compound	symmetry	system	method	result
Mo₄Nb₃Ba₆O₂₁	R3̄	-	r²SCAN	computed least direct gap 0.28 eV; computed band gap with spin-orbit coupling 0.22 eV
α-PbO2-type ZnF₂	-	(010) face	r²SCAN+rVV10	surface energy 0.79 J/m²
CoCO₃F	Pnma	-	r²SCAN+U+rVV10	volume 10.1 Å³ per atom
Hg₉AuPd₆Te₂	P4̄m2	-	r²SCAN+rVV10	net moment 0.00 μB per atom